Computed values

Crystal & Space group & Method & Result \\
\hline
NiSi$_2$S$_5$ & Pnma & PET-OMat, harmonic, on a structure that the potential relaxed and DFT didn't & frequency of the softest zone-centre optic mode with a machine-learning interatomic potential (negative when imaginary) 3 cm-1; maximum phonon frequency at Γ from a machine-learned interatomic potential (no NAC) 610 cm-1; MLIP-predicted frequency of the softest cell-doubling mode (negative for an unstable mode) 0 cm-1; highest phonon wavenumber calculated with a machine-learning force field 610 cm-1 \\
Cd$_4$BeO$_5$ & Pca2$_1$ & PET-MAD, harmonic, on a structure that the potential relaxed and DFT didn't & frequency of the softest zone-centre optic mode with a machine-learning interatomic potential (negative when imaginary) 21 cm-1; maximum phonon frequency at Γ from a machine-learned interatomic potential (no NAC) 929 cm-1; MLIP-predicted frequency of the softest cell-doubling mode (negative for an unstable mode) 11 cm-1; most negative phonon frequency (MLIP, 0 if no imaginary modes) 0 cm-1; highest phonon wavenumber calculated with a machine-learning force field 973 cm-1; average phonon frequency from a machine-learning interatomic potential 306 cm-1 \\
Pt$_4$Ge$_5$ & Pmn2$_1$ & PET-MAD, harmonic, on a structure that the potential relaxed and DFT didn't & frequency of the softest zone-centre optic mode with a machine-learning interatomic potential (negative when imaginary) 27 cm-1; maximum phonon frequency at Γ from a machine-learned interatomic potential (no NAC) 241 cm-1; MLIP-predicted frequency of the softest cell-doubling mode (negative for an unstable mode) 14 cm-1; most negative phonon frequency (MLIP, 0 if no imaginary modes) 0 cm-1; highest phonon wavenumber calculated with a machine-learning force field 241 cm-1; average phonon frequency from a machine-learning interatomic potential 138 cm-1 \\
TaFe$_2$Rh & P4/mmm & PET-OMat, harmonic, on a structure that the potential relaxed and DFT didn't & frequency of the softest zone-centre optic mode with a machine-learning interatomic potential (negative when imaginary) 34 cm-1; maximum phonon frequency at Γ from a machine-learned interatomic potential (no NAC) 296 cm-1; MLIP-predicted frequency of the softest cell-doubling mode (negative for an unstable mode) 16 cm-1; most negative phonon frequency (MLIP, 0 if no imaginary modes) 0 cm-1; highest phonon wavenumber calculated with a machine-learning force field 300 cm-1; average phonon frequency from a machine-learning interatomic potential 173 cm-1 \\
CoTi$_2$Te$_5$ & P$\bar{3}$m1 & PET-OMat, harmonic, on a structure that the potential relaxed and DFT didn't & frequency of the softest zone-centre optic mode with a machine-learning interatomic potential (negative when imaginary) -27 cm-1; maximum phonon frequency at Γ from a machine-learned interatomic potential (no NAC) 300 cm-1; MLIP-predicted frequency of the softest cell-doubling mode (negative for an unstable mode) -87 cm-1; most negative phonon frequency (MLIP, 0 if no imaginary modes) -87 cm-1; highest phonon wavenumber calculated with a machine-learning force field 337 cm-1 \\
Sc2Mg3Co3 & R-3m & PET-OMat, harmonic, on a structure that the potential relaxed and DFT didn't & frequency of the softest zone-centre optic mode with a machine-learning interatomic potential (negative when imaginary) 14 cm-1; maximum phonon frequency at Γ from a machine-learned interatomic potential (no NAC) 301 cm-1; MLIP-predicted frequency of the softest cell-doubling mode (negative for an unstable mode) 5 cm-1; most negative phonon frequency (MLIP, 0 if no imaginary modes) 0 cm-1; highest phonon wavenumber calculated with a machine-learning force field 312 cm-1; average phonon frequency from a machine-learning interatomic potential 182 cm-1 \\
FeScTaO5 & P21/c & PET-OMat, harmonic, on a structure that the potential relaxed and DFT didn't & frequency of the softest zone-centre optic mode with a machine-learning interatomic potential (negative when imaginary) 71 cm-1; maximum phonon frequency at Γ from a machine-learned interatomic potential (no NAC) 801 cm-1; MLIP-predicted frequency of the softest cell-doubling mode (negative for an unstable mode) 45 cm-1; most negative phonon frequency (MLIP, 0 if no imaginary modes) 0 cm-1; highest phonon wavenumber calculated with a machine-learning force field 835 cm-1; average phonon frequency from a machine-learning interatomic potential 338 cm-1 \\
YHfSnN$_3$ & Pnma & PET-MAD, harmonic, on a structure that the potential relaxed and DFT didn't & frequency of the softest zone-centre optic mode with a machine-learning interatomic potential (negative when imaginary) 13 cm-1; maximum phonon frequency at Γ from a machine-learned interatomic potential (no NAC) 636 cm-1; MLIP-predicted frequency of the softest cell-doubling mode (negative for an unstable mode) 9 cm-1; most negative phonon frequency (MLIP, 0 if no imaginary modes) 0 cm-1; highest phonon wavenumber calculated with a machine-learning force field 654 cm-1; average phonon frequency from a machine-learning interatomic potential 307 cm-1 \\
RuAl$_2$Sn$_4$ & C2 & PET-MAD, harmonic, on a structure that the potential relaxed and DFT didn't & frequency of the softest zone-centre optic mode with a machine-learning interatomic potential (negative when imaginary) 16 cm-1; maximum phonon frequency at Γ from a machine-learned interatomic potential (no NAC) 431 cm-1; MLIP-predicted frequency of the softest cell-doubling mode (negative for an unstable mode) 8 cm-1; most negative phonon frequency (MLIP, 0 if no imaginary modes) 0 cm-1; highest phonon wavenumber calculated with a machine-learning force field 431 cm-1; average phonon frequency from a machine-learning interatomic potential 176 cm-1 \\
CaSi$_2$Sb & P2$_1$ & a learned potential, harmonic, on a structure that the potential relaxed and DFT didn't & frequency of the softest zone-centre optic mode with a machine-learning interatomic potential (negative when imaginary) -29 cm-1; maximum phonon frequency at Γ from a machine-learned interatomic potential (no NAC) 521 cm-1; MLIP-predicted frequency of the softest cell-doubling mode (negative for an unstable mode) -29 cm-1; most negative phonon frequency (MLIP, 0 if no imaginary modes) -29 cm-1; highest phonon wavenumber calculated with a machine-learning force field 521 cm-1 \\
AgCu$_2$SbO$_4$ & Pm & PET-OMat, harmonic, on a structure that the potential relaxed and DFT didn't & frequency of the softest zone-centre optic mode with a machine-learning interatomic potential (negative when imaginary) 8 cm-1; maximum phonon frequency at Γ from a machine-learned interatomic potential (no NAC) 668 cm-1; MLIP-predicted frequency of the softest cell-doubling mode (negative for an unstable mode) 4 cm-1; most negative phonon frequency (MLIP, 0 if no imaginary modes) 0 cm-1; highest phonon wavenumber calculated with a machine-learning force field 671 cm-1; average phonon frequency from a machine-learning interatomic potential 297 cm-1 \\
ScMnInBi3 & P3m1 & PET-OMat, harmonic, on a structure that the potential relaxed and DFT didn't & frequency of the softest zone-centre optic mode with a machine-learning interatomic potential (negative when imaginary) 5 cm-1; maximum phonon frequency at Γ from a machine-learned interatomic potential (no NAC) 246 cm-1; MLIP-predicted frequency of the softest cell-doubling mode (negative for an unstable mode) -37 cm-1; most negative phonon frequency (MLIP, 0 if no imaginary modes) -37 cm-1; highest phonon wavenumber calculated with a machine-learning force field 246 cm-1 \\